[r2SCAN meta-GGA] KBaNb2O6 (space group Fm-3m, cubic): bulk elastic modulus = 191 GPa
[r2SCAN meta-GGA] Mg2SiO4 (magnesium orthosilicate) (space group Cmc21, orthorhombic): bulk elastic modulus = 190 GPa [measured: Mg2SiO4 (forsterite (α)): bulk modulus 129 GPa (298 K, adiabatic)]